At the WC level, Cd1 Pb1 Te2 [R-3m] shows a N(E) within ~0.2 eV of E_F of 0.150 states/eV per atom and a mean Fermi velocity ⟨v_F⟩ of 5.151 10⁵ m/s.